Computed values

monoclinic SnSiGe<sub>2</sub>O<sub>8</sub> (No. 5) was studied in DFT-PBEsol, where its volume per atom equals 15.3 A^3/atom.

When bulk MgTe (β, wurtzite, P63mc) is measured, the band gap is 3.49 eV (direct). The (10-10) surface of wurtzite MgTe (P63mc) (8.0 Å film) was studied in WC, where its calculated direct gap E<sub>g</sub>,dir equals 2.454 eV.

The (11-20) surface of MgZnNF (P-6m2) (7.0 Å film) was studied in LAK, where its ionization potential equals 4.73 eV.

Within DFT-PBE, the (100) facet of tetragonal SnPb<sub>2</sub>CGe<sub>2</sub> (No. 119) (slab thickness = 4.2 Å) (remark: doubtful) is found to have a mean density of states in a window of roughly ±0.2 eV centred on E<sub>F</sub> of 0.079 states/eV per atom.